Computed values

Calculations on tetragonal Al10 Cu2 Mo1 W3 in P4/mmm, no. 123 (-0.5% (001) biaxial strain) with PBEsol yield an E$_{strain}$ of 0.914 meV per atom and an average in-plane stress (σ$_{xx}$ + σ$_{yy}$)/2 (tensile > 0) of -1.965 GPa. With MACE-MPA-0 (machine-learned potential), we obtain for tetragonal B1 C2 Sc2 in I4/mmm, no. 139 ((001) biaxial strain, ε$_∥$ = +1.5%, ε$_⊥$ = 0) an E$_{strain}$ of 6.130 meV per atom and an average in-plane stress (σ$_{xx}$ + σ$_{yy}$)/2 (tensile > 0) of 5.375 GPa. Calculations on monoclinic Ag1 Pd5 in C2/m, no. 12 (-2% (001) biaxial strain) with EAM (force field) yield an E$_{strain}$ of 11.07 meV per atom and an average in-plane stress (σ$_{xx}$ + σ$_{yy}$)/2 (tensile > 0) of -6.272 GPa. With PBEsol, we obtain for CaCdPH in P63mc (+2% biaxial strain in the (0001) plane) an E$_{strain}$ of 5.303 meV per atom and an average in-plane stress (σ$_{xx}$ + σ$_{yy}$)/2 (tensile > 0) of 2.312 GPa. Calculations on C4H5N3O5 in P-1 (-0.75% biaxial strain in the (001) plane) with r2SCAN+D3(BJ) yield an E$_{strain}$ of 0.135 meV per atom and an average in-plane stress (σ$_{xx}$ + σ$_{yy}$)/2 (tensile > 0) of -0.350 GPa. Calculations on monoclinic Ge3 La3 Ru2 in C2/m, no. 12 ((010) biaxial strain, ε$_∥$ = +2%, ε$_⊥$ = 0) with PET-OMAD-S (machine-learned potential) yield an E$_{strain}$ of 8.803 meV per atom and an average in-plane stress (σ$_{xx}$ + σ$_{yy}$)/2 (tensile > 0) of 2.964 GPa. With PET-OMAD-S (machine-learned potential), we obtain for tetragonal Ag1 Se1 in I4/m, no. 87 (uniaxial [001] strain of -1.2%) an E$_{strain}$ of 1.448 meV per atom and a uniaxial stress (tension positive) of -1.646 GPa. Calculations on In2TeS in Ima2 (+1.2% biaxial strain in the (001) plane) with PET-OMat-S (machine-learned potential) yield an E$_{strain}$ of 1.070 meV per atom and an average in-plane stress (σ$_{xx}$ + σ$_{yy}$)/2 (tensile > 0) of 0.459 GPa. With MACE-MPA-0 (machine-learned potential), we obtain for monoclinic La2 Nb1 O8 Ta1 in P2, no. 3 (+0.75% [100]/[010] shear strain) an E$_{strain}$ of 0.126 meV per atom and a shear component of the stress tensor of 0.381 GPa. Calculations on tetragonal Al3 Zr5 in I4/mcm, no. 140 (uniaxial [001] strain of -2.25%) with EAM (force field) yield an E$_{strain}$ of 4.004 meV per atom and a uniaxial stress (tension positive) of -2.687 GPa. With OFR2, we obtain for trigonal Cl6 In1 Pb1 Sc1 in P312, no. 149 (uniaxial [0001] strain of +1%) an E$_{strain}$ of 0.462 meV per atom and a uniaxial stress (tension positive) of 0.111 GPa. With EAM (force field), we obtain for monoclinic Co2 Cu1 Ni1 in P2$_1$/m, no. 11 (uniaxial ε_[100] = +3%, ε$_⊥$ = 0) an E$_{strain}$ of 7.920 meV per atom and a uniaxial stress (tension positive) of 7.080 GPa. With SG4, we obtain for monoclinic As1 Cd2 Sb3 Sn2 in C2, no. 5 (-0.75% (100) biaxial strain) an E$_{strain}$ of 0.663 meV per atom and an average in-plane stress (σ$_{xx}$ + σ$_{yy}$)/2 (tensile > 0) of -0.385 GPa. Calculations on cubic Cd1 Ge1 Mg1 in F$\bar{4}$3m, no. 216 (uniaxial [111] strain of +2.25%) with HSE06 yield an E$_{strain}$ of 2.857 meV per atom and a uniaxial stress (tension positive) of 2.075 GPa. Calculations on tetragonal ordered Ga$_{0.6}$Al$_{0.4}$As in I$\bar{4}$m2, no. 119 (uniaxial [100] strain of -1.5%) with PET-MAD-S 1.6 (machine-learned potential) yield an E$_{strain}$ of 1.904 meV per atom and a uniaxial stress (tension positive) of -1.707 GPa. Calculations on rhombohedral Cu4 Mg1 P2 in R$\bar{3}$m, no. 166 (uniaxial [11$\bar{2}$0] strain of +2%) with SevenNet-0 (machine-learned potential) yield an E$_{strain}$ of 0.577 meV per atom and a uniaxial stress (tension positive) of 0.824 GPa. With r2SCAN, we obtain for stannite Cu2ZnGeSe4 in I-42m (+1.5% biaxial strain in the (110) plane) an E$_{strain}$ of 3.759 meV per atom and an average in-plane stress (σ$_{xx}$ + σ$_{yy}$)/2 (tensile > 0) of 1.813 GPa. Calculations on trigonal B5 Ga1 P6 in P3m1, no. 156 (-3% (10$\bar{1}$0) biaxial strain) with SevenNet-l3i5 (machine-learned potential) yield an E$_{strain}$ of 20.61 meV per atom and an average in-plane stress (σ$_{xx}$ + σ$_{yy}$)/2 (tensile > 0) of -9.009 GPa. With r2SCAN+D3(BJ), we obtain for C6H18AlCl3N2 in Pnma (+2% uniaxial strain along [100], other dimensions held) an E$_{strain}$ of 0.135 meV per atom and a uniaxial stress (tension positive) of 0.187 GPa. Calculations on triclinic Au8 Bi1 In2 in P$\bar{1}$, no. 2 (+0.8% (100) biaxial strain) with MACE-MPA-0 (machine-learned potential) (remark: doubtful) yield an E$_{strain}$ of 0.316 meV per atom and an average in-plane stress (σ$_{xx}$ + σ$_{yy}$)/2 (tensile > 0) of 0.301 GPa. With PBEsol, we obtain for wurtzite cadmium selenide (+6.75% [11$\bar{2}$0]/[0001] shear strain) an E$_{strain}$ of 5.130 meV per atom and a shear component of the stress tensor of 0.868 GPa. Calculations on monoclinic As1 Cs1 Cu1 in C2/m, no. 12 (-1% (100) biaxial strain) with r2SCAN+D3(BJ) (remark: doubtful: the k-mesh, or the interpolation on it, may be too coarse) yield an E$_{strain}$ of 1.298 meV per atom and an average in-plane stress (σ$_{xx}$ + σ$_{yy}$)/2 (tensile > 0) of -0.589 GPa. Calculations on hexagonal Fe3 Sn1 in P6$_3$/mmc, no. 194 (-0.5% (10$\bar{1}$0) biaxial strain) with PET-OMat-S (machine-learned potential) yield an E$_{strain}$ of 0.469 meV per atom and an average in-plane stress (σ$_{xx}$ + σ$_{yy}$)/2 (tensile > 0) of -1.140 GPa. Calculations on Ca8Co in Fm-3m (+1.5% uniaxial strain along [110], other dimensions held) with PET-OMAD-S (machine-learned potential) yield an E$_{strain}$ of 1.013 meV per atom and a uniaxial stress (tension positive) of 0.562 GPa.